PBE run on cubic Ni₃O₄ (Fd3̄m), P = 8 GPa finished: net spin moment = 0.0 μB/atom
PBE run on MnMg2In (Fm-3m) finished: near-Fermi-level density of states (DOS, window half-width ≈ 0.2 eV) = 0.642 states/eV per atom, mean Fermi velocity ⟨v_F⟩ = 5.365 10⁵ m/s, electron spin polarization in an energy window around E_F = -46.25 %, isotropic shear modulus μ (Hill approximation) = 12.90 GPa, E_Hill = 35.51 GPa, stiffness matrix element C11 = 48.80 GPa
PBEsol run on rhombohedral TiBiFe₂O₆ (R3), (0001)-plane biaxial strain: +1.5% finished: atomic volume = 11 Å³ per atom
LDA run on GeSSe, sheet, strained +3% along both in-plane axes finished: minimum optical phonon frequency ω_min at the Γ point (imaginary modes negative) = 134.2 cm⁻¹